Calculated properties

Formula  Case  Theory  Remark  Common logarithm of the net per-site reaction rate in s⁻¹ at 150 °C, competition from other reactions ignored  Common logarithm of the net per-site reaction rate in s⁻¹ at 250 °C, competition from other reactions ignored  Common logarithm of the net per-site reaction rate in s⁻¹ at 350 °C, competition from other reactions ignored  Common logarithm of the net per-site reaction rate in s⁻¹ at 450 °C, competition from other reactions ignored
amorphous InGaZnO4 with 6.9 OH/nm²  reaction O-H* + Hf(NMe2)4 → O-Hf(NMe2)3* + HNMe2 (Hf(NMe2)4 = tetrakis(dimethylamido)hafnium), A = 1.16 nm², P = 10 Pa  transition-state theory on optB88-vdW//r²SCAN+rVV10  r2SCAN+rVV10 missed its lab check on sticking probabilities; a lower path may exist; a lower, reacted state exists; one patch of a glass that a learned potential made; the slab has a lower form  3.8  4.1  4.0  4.0